DFT results

When monoclinic Al1 B1 Ga1 P3 (Cm) (at the lattice parameters of GaAlBAs3) is calculated with HSE03 (remark: doubtful), the effective mass of electrons is 0.31 mₑ.
We ran DFT-PBEsol on tetragonal ordered Mg0.5Hg0.5GeP2 (I-4) (+1.2% uniaxial strain parallel to [001]) and found that its E_onset (α = 10 μm⁻¹) is 1.775 eV, its reflectance at 589 nm is 45.60 %, its n at 589 nm is 4.476, its k (589 nm) is 1.711, its n at 193 nm is 1.449 and its k (193 nm) is 2.415.
When trigonal Hf3 Mo2 Se9 Te1 (P3m1) (P = 2 GPa) is calculated with r²SCAN+rVV10, the V/N is 23 Å³ per atom.
We ran MACE-MPA-0 (machine-learned potential) on tetragonal lanthanum titanium boride (LaTi2B2) (I4/mmm) and found that its shear modulus (VRH average) is 29.25 GPa, its polycrystalline Young's modulus (Hill) is 74.98 GPa, its C11 is 82.57 GPa, its C12 is 27.85 GPa, its C13 is 47.84 GPa and its C33 is 126.7 GPa.